Simulation summary

Formula	Case	Theory	Remark	EB(C 1s) (adsorbate-free surface E_vac = 0, calibrated to one experimental line) [eV]
surface-hydroxylated m-HfO2(001) (7.6 OH_br/nm²)	C atom (in C11H24HfN3; bonded to H, 2 C and Hf; one of 5 alike) of reacted HfCp(NMe2)3 (turned into C11H24HfN3 (with H from the slab, on Hf and O)), areal coverage of 0.95 per square nanometer	r2SCAN ΔSCF on r2SCAN+rVV10 geometries	its lab check passed, but had no case like this; other products may be lower	290.03